First-principles data

At the PBEsol level, a (001)-oriented surface of Pt5Ni7 (space group C2/m) (11.0 Å thin film) shows a surface energy per unit area of 2.52 J m-2.
According to SG4, substitutional lead on the arsenic site (3-fold site) in MoNiAs (space group P-62m) (1/9 substitution) (remark: doubtful: it includes the strain energy of another functional's geometry) has a substitution energy E_sub of 3.07 eV.
According to HSE06+D3(BJ), a freestanding sheet of Hf2ZrV2Se10 (space group C2/m) (2L) has a magnetic moment per atom of 0.17 Bohr magnetons per atom.
At the rVV10 level, PtSn2V2Se10 (space group Cm) (remark: doubtful) shows a magnetic moment per atom of 0.01 Bohr magnetons per atom.
At the r²SCAN level, In4AlP2As3 (space group Cm) shows a length of lattice vector a of 7.270 Å, a b-axis lattice constant of 4.197 Å and a c of 17.35 Å.
At the MACE-MPA-0 (machine-learned potential) level, LaRhNiSi2 (space group I-4m2) shows a lowest zone-center optical phonon frequency (negative if imaginary) of 102.1 cm^-1.
At the PBEsol level, Hf2VC3 (space group P-3m1) shows a compression modulus of 271 GPa.
According to WC, Ge3Si3N8 (space group Cc) (remark: doubtful: it includes the strain energy of another functional's geometry) has a ΔEf of -0.62 eV/atom.
According to LDA, a (110)-oriented surface of Ta4NbW (space group P4/mmm) (9.2 Å thin film) has a work function Φ of 4.91 eV.
At the HSE06 level, a (110)-oriented surface of Zr5Fe4Co (space group P4/mmm) (6.6 Å thin film) shows a maximum site-projected spin moment of 2.921 μ_B.
At the HSE06 level, Cs2AlH3F2 (space group Amm2) shows a Debye temperature from elastic wave velocities of 240.8 K.
According to PBEsol, Ca3Pt4Si2 (space group C2/m) has a V/N of 19.4 Å3/atom.
According to r²SCAN, Sr3PbCu2O4F4 (space group Amm2) has a DOS near EF (about ±0.4 eV) of 0.122 states/eV per atom and an excess enthalpy over a mechanical mixture of I4/mmm Sr2CuO2F2 and I4/mmm Pb2CuO2F2 of -5.435 meV per atom.
At the PBEsol level, a (001)-oriented surface of Fe6CoPd5 (space group Immm) (5.6 Å thin film) shows a work function Φ of 4.72 eV.
According to HISS, neutral interstitial nitrogen in Ga3NAsSb (space group Cm) (supercell size: 36 atoms) has a DOS near EF (about ±0.4 eV) of 0.101 states/eV per atom.
According to r2SCAN+SOC, a (11-20)-oriented surface of AuCu2InSn4 (space group P-3m1) (10.8 Å thin film) (remark: doubtful: it includes the strain energy of another functional's geometry) has a surface energy per unit area of 0.61 J m-2.
At the SCAN+rVV10 level, substitutional platinum on the palladium site (15-fold site) in V3Pd4 (space group Cmmm) (1/16 substitution) (remark: doubtful: it includes the strain energy of another functional's geometry) shows a substitution energy E_sub of -0.59 eV.
At the DD-r2SCANH level, substitutional carbon on the phosphorus site (4-fold site) in RbZn4P3 (space group R-3m) (1/12 substitution) shows a calculated electronic gap between occupied and empty levels of 0.000 eV.
According to PBEsol, a (001)-oriented surface of BaBiBO4 (barium bismuth oxyborate) (space group C2/m) (12.8 Å thin film) has an ionization potential (IP) of 5.53 eV.
According to r²SCAN, a (10-10)-oriented surface of HgBi2 (space group P-3m1) (3.9 Å thin film) has a mean nearest-neighbour distance of 2.961 Å, a distance between the top and bottom atomic planes of the slab of 1.804 Å and a minimum distance between any two atoms of 2.961 Å.
According to HSE06, a neutral lanthanum vacancy in SrLaPt2P2 (space group P63/mmc) (36 atoms per supercell, pure elements as reference) (remark: doubtful: it includes the strain energy of another functional's geometry) has a formation enthalpy of 5.72 eV.
At the rev-vdW-DF2 level, a (11-20)-oriented surface of HfZrSbAs (space group P-3m1) (3.9 Å thin film) shows a DOS near EF (about ±0.2 eV) of 0.598 states/eV per atom.
According to PBEsol, a (100)-oriented surface of SrAg4Ge2 (space group Cmmm) (6.6 Å thin film) has a work function Φ of 4.00 eV.
At the N12 level, the (010) surface of Au5Sn2Sb2 (space group C2/m) (8.9 Å film) (remark: doubtful: the cells may differ in a second way, such as a distortion that only some of them made, so their differences needn't come from the stated change) shows a work function Φ of 4.17 eV.